First-principles data

o-HfO2 (#29), complex of Si substituting for Hf and Al substituting for Hf (Si_Hf–Al_Hf), ground-state structure at each charge state q
functional: HSE
remark: not checked against measurements
hydrostatic strain-induced shift in formation energy for charge state q = -1 at ΔV/V = -1.5%, with EF at the valence band maximum: 14 meV
hydrostatic strain-induced shift in formation energy for charge state q = -1 at ΔV/V = +1.5%, with EF at the valence band maximum: -40 meV
formation energy at -2% (001) biaxial strain relative to the unstrained crystal, charge state -1, Fermi level at the valence band maximum: 28 meV
formation energy at +2% (001) biaxial strain relative to the unstrained crystal, charge state -1, Fermi level at the valence band maximum: -343 meV
change in defect formation energy at -1% strain under uniaxial stress along [100], charge state -1, Fermi level at the VBM: 78 meV
change in defect formation energy at +1% strain under uniaxial stress along [100], charge state -1, Fermi level at the VBM: -107 meV

HfZrO4 (Pc), N on O's site next to Y on Hf's site, an ordered alloy, in its lowest form at each charge
functional: HSE
remark: the supercell may bias an open shell's anisotropy; not checked against measurements
hydrostatic strain-induced shift in formation energy for charge state q = +3 at ΔV/V = -1.5%, with EF at the valence band maximum: 290 meV
hydrostatic strain-induced shift in formation energy for charge state q = +3 at ΔV/V = +1.5%, with EF at the valence band maximum: -304 meV
formation energy at -2% (001) biaxial strain relative to the unstrained crystal, charge state +3, Fermi level at the valence band maximum: 515 meV
formation energy at +2% (001) biaxial strain relative to the unstrained crystal, charge state +3, Fermi level at the valence band maximum: -578 meV
change in defect formation energy at -1% strain under uniaxial stress along [100], charge state +3, Fermi level at the VBM: 132 meV
change in defect formation energy at +1% strain under uniaxial stress along [100], charge state +3, Fermi level at the VBM: -129 meV

low quartz (SiO2), complex of a Cu interstitial defect and Zr substituting for Si (Cu_i–Zr_Si), ground-state structure at each charge state q
functional: HSE
remark: not checked against measurements
hydrostatic strain-induced shift in formation energy for charge state q = +1 at ΔV/V = -1.5%, with EF at the valence band maximum: 88 meV
hydrostatic strain-induced shift in formation energy for charge state q = +1 at ΔV/V = +1.5%, with EF at the valence band maximum: -78 meV
formation energy at -2% (001) biaxial strain relative to the unstrained crystal, charge state +1, Fermi level at the valence band maximum: 249 meV
formation energy at +2% (001) biaxial strain relative to the unstrained crystal, charge state +1, Fermi level at the valence band maximum: -190 meV
strain-induced shift in formation energy for the lowest-energy defect orientation, uniaxial stress along [100], -1% strain, q = +1, EF = E_VBM: -4 meV
strain-induced shift in formation energy for the lowest-energy defect orientation, uniaxial stress along [100], +1% strain, q = +1, EF = E_VBM: -74 meV

α-Al2O3, complex of Ca substituting for Al and C substituting for Al (Ca_Al–C_Al), ground-state structure at each charge state q
functional: HSE
remark: not checked against measurements
hydrostatic strain-induced shift in formation energy for charge state q = -2 at ΔV/V = -1.5%, with EF at the valence band maximum: 406 meV
hydrostatic strain-induced shift in formation energy for charge state q = -2 at ΔV/V = +1.5%, with EF at the valence band maximum: -416 meV
formation energy at -2% (001) biaxial strain relative to the unstrained crystal, charge state -2, Fermi level at the valence band maximum: 894 meV
formation energy at +2% (001) biaxial strain relative to the unstrained crystal, charge state -2, Fermi level at the valence band maximum: -1452 meV
strain-induced shift in formation energy for the lowest-energy defect orientation, uniaxial stress along [100], -1% strain, q = -2, EF = E_VBM: 83 meV
strain-induced shift in formation energy for the lowest-energy defect orientation, uniaxial stress along [100], +1% strain, q = -2, EF = E_VBM: -364 meV

zinc-blende GaSb (#216), Zn substituting for Ga (Zn_Ga), ground-state structure at each charge state q
functional: HSE
remark: not checked against measurements
hydrostatic strain-induced shift in formation energy for charge state q = -1 at ΔV/V = -1.5%, with EF at the valence band maximum: -11 meV
hydrostatic strain-induced shift in formation energy for charge state q = -1 at ΔV/V = +1.5%, with EF at the valence band maximum: 9 meV
formation energy at -2% (001) biaxial strain relative to the unstrained crystal, charge state -1, Fermi level at the valence band maximum: -102 meV
formation energy at +2% (001) biaxial strain relative to the unstrained crystal, charge state -1, Fermi level at the valence band maximum: -130 meV
change in defect formation energy at -1% strain under uniaxial stress along [110], charge state -1, Fermi level at the VBM: -65 meV
change in defect formation energy at +1% strain under uniaxial stress along [110], charge state -1, Fermi level at the VBM: -30 meV

cubic In2O3, complex of the O self-interstitial and Ga substituting for In (O_i–Ga_In), ground-state structure at each charge state q
functional: HSE
remark: not checked against measurements
hydrostatic strain-induced shift in formation energy for charge state q = +2 at ΔV/V = -1.5%, with EF at the valence band maximum: 108 meV
hydrostatic strain-induced shift in formation energy for charge state q = +2 at ΔV/V = +1.5%, with EF at the valence band maximum: -110 meV
formation energy shift for q = +2 at EF = EV under -2% in-plane biaxial strain on (001), energetically preferred orientation: -57 meV
formation energy shift for q = +2 at EF = EV under +2% in-plane biaxial strain on (001), energetically preferred orientation: -228 meV
strain-induced shift in formation energy for the lowest-energy defect orientation, uniaxial stress along [110], -1% strain, q = +2, EF = E_VBM: -32 meV
strain-induced shift in formation energy for the lowest-energy defect orientation, uniaxial stress along [110], +1% strain, q = +2, EF = E_VBM: -64 meV

cubic Sc2O3 (Ia-3), Zr on Sc's site next to a vacancy of O, in its lowest form at each charge
functional: HSE
remark: the supercell may bias an open shell's anisotropy; not checked against measurements
formation energy relative to the unstrained crystal at -1.5% hydrostatic volume strain, defect charge 0: 30 meV
formation energy relative to the unstrained crystal at +1.5% hydrostatic volume strain, defect charge 0: -33 meV
ΔEf at -2% biaxial strain in the (001) plane, lowest-energy defect orientation, q = 0: -10 meV
ΔEf at +2% biaxial strain in the (001) plane, lowest-energy defect orientation, q = 0: -80 meV
formation energy at -1% strain under [110] uniaxial stress relative to the unstrained crystal, charge state 0, energetically most favourable orientation: -10 meV
formation energy at +1% strain under [110] uniaxial stress relative to the unstrained crystal, charge state 0, energetically most favourable orientation: -27 meV

BN (F-43m), Mg on B's site next to interstitial H, in its lowest form at each charge
functional: HSE
remark: a charge isn't stable at this strain; not checked against measurements
hydrostatic strain-induced shift in formation energy for charge state q = +1 at ΔV/V = -1.5%, with EF at the valence band maximum: 465 meV
hydrostatic strain-induced shift in formation energy for charge state q = +1 at ΔV/V = +1.5%, with EF at the valence band maximum: -456 meV
formation energy shift for q = +1 at EF = EV under -2% in-plane biaxial strain on (001), energetically preferred orientation: 1003 meV
formation energy shift for q = +1 at EF = EV under +2% in-plane biaxial strain on (001), energetically preferred orientation: -833 meV
strain-induced shift in formation energy for the lowest-energy defect orientation, uniaxial stress along [110], -1% strain, q = +1, EF = E_VBM: 272 meV
strain-induced shift in formation energy for the lowest-energy defect orientation, uniaxial stress along [110], +1% strain, q = +1, EF = E_VBM: -236 meV

4H-SiC, complex of a C antisite on the Si site and B substituting for Si (C_Si–B_Si), ground-state structure at each charge state q
functional: HSE
remark: not checked against measurements
hydrostatic strain-induced shift in formation energy for charge state q = +1 at ΔV/V = -1.5%, with EF at the valence band maximum: -288 meV
hydrostatic strain-induced shift in formation energy for charge state q = +1 at ΔV/V = +1.5%, with EF at the valence band maximum: 274 meV
formation energy at -2% (001) biaxial strain relative to the unstrained crystal, charge state +1, Fermi level at the valence band maximum: -650 meV
formation energy at +2% (001) biaxial strain relative to the unstrained crystal, charge state +1, Fermi level at the valence band maximum: 567 meV
strain-induced shift in formation energy for the lowest-energy defect orientation, uniaxial stress along [100], -1% strain, q = +1, EF = E_VBM: -122 meV
strain-induced shift in formation energy for the lowest-energy defect orientation, uniaxial stress along [100], +1% strain, q = +1, EF = E_VBM: 65 meV

zinc-blende InP (F-43m), N on P's site next to a vacancy of P, in its lowest form at each charge
functional: HSE
hydrostatic strain-induced shift in formation energy for charge state q = -1 at ΔV/V = -1.5%, with EF at the valence band maximum: -325 meV
hydrostatic strain-induced shift in formation energy for charge state q = -1 at ΔV/V = +1.5%, with EF at the valence band maximum: 298 meV
formation energy shift for q = -1 at EF = EV under -2% in-plane biaxial strain on (001), energetically preferred orientation: -832 meV
formation energy shift for q = -1 at EF = EV under +2% in-plane biaxial strain on (001), energetically preferred orientation: 64 meV
strain-induced shift in formation energy for the lowest-energy defect orientation, uniaxial stress along [110], -1% strain, q = -1, EF = E_VBM: -231 meV
strain-induced shift in formation energy for the lowest-energy defect orientation, uniaxial stress along [110], +1% strain, q = -1, EF = E_VBM: 8 meV

cubic BAs (F-43m), Be on B's site next to C on As's site, in its lowest form at each charge
functional: HSE
remark: not checked against measurements
formation energy relative to the unstrained crystal at -1.5% hydrostatic volume strain, defect charge 0: -138 meV
formation energy relative to the unstrained crystal at +1.5% hydrostatic volume strain, defect charge 0: 126 meV
ΔEf at -2% biaxial strain in the (001) plane, lowest-energy defect orientation, q = 0: -370 meV
formation energy at -1% strain under [110] uniaxial stress relative to the unstrained crystal, charge state 0, energetically most favourable orientation: -105 meV
formation energy at +1% strain under [110] uniaxial stress relative to the unstrained crystal, charge state 0, energetically most favourable orientation: 46 meV

wurtzite GaN (#186), complex of the N self-interstitial and Al substituting for Ga (N_i–Al_Ga), ground-state structure at each charge state q
functional: HSE
remark: not checked against measurements
hydrostatic strain-induced shift in formation energy for charge state q = -1 at ΔV/V = -1.5%, with EF at the valence band maximum: 175 meV
hydrostatic strain-induced shift in formation energy for charge state q = -1 at ΔV/V = +1.5%, with EF at the valence band maximum: -172 meV
formation energy at -2% (001) biaxial strain relative to the unstrained crystal, charge state -1, Fermi level at the valence band maximum: 450 meV
formation energy at +2% (001) biaxial strain relative to the unstrained crystal, charge state -1, Fermi level at the valence band maximum: -612 meV
strain-induced shift in formation energy for the lowest-energy defect orientation, uniaxial stress along [100], -1% strain, q = -1, EF = E_VBM: -17 meV
strain-induced shift in formation energy for the lowest-energy defect orientation, uniaxial stress along [100], +1% strain, q = -1, EF = E_VBM: -155 meV

diamond (C), substitutional Pt (Pt_C), ground-state structure at each charge state q
functional: HSE
hydrostatic strain-induced shift in formation energy for charge state q = -1 at ΔV/V = -1.5%, with EF at the valence band maximum: 670 meV
hydrostatic strain-induced shift in formation energy for charge state q = -1 at ΔV/V = +1.5%, with EF at the valence band maximum: -652 meV
formation energy shift for q = -1 at EF = EV under -2% in-plane biaxial strain on (001), energetically preferred orientation: 1435 meV
formation energy shift for q = -1 at EF = EV under +2% in-plane biaxial strain on (001), energetically preferred orientation: -1776 meV
strain-induced shift in formation energy for the lowest-energy defect orientation, uniaxial stress along [110], -1% strain, q = -1, EF = E_VBM: 332 meV
strain-induced shift in formation energy for the lowest-energy defect orientation, uniaxial stress along [110], +1% strain, q = -1, EF = E_VBM: -445 meV

diamond-cubic Ge (#227), complex of a H interstitial defect and substitutional In (H_i–In_Ge), ground-state structure at each charge state q
functional: HSE
formation energy relative to the unstrained crystal at -1.5% hydrostatic volume strain, defect charge 0: 141 meV
formation energy relative to the unstrained crystal at +1.5% hydrostatic volume strain, defect charge 0: -139 meV
ΔEf at -2% biaxial strain in the (001) plane, lowest-energy defect orientation, q = 0: 216 meV
formation energy at -1% strain under [110] uniaxial stress relative to the unstrained crystal, charge state 0, energetically most favourable orientation: 49 meV